{"formula": "AuAgIn", "sg": "P63/mmc", "xc": "PBEsol", "heat of formation [eV per atom]": -0.07}
{"formula": "CaGa2", "sg": "P63/mmc", "case": "biaxially strained by +1% in the (0001) plane", "xc": "PBEsol", "atomic volume [Å^3/atom]": 20.7}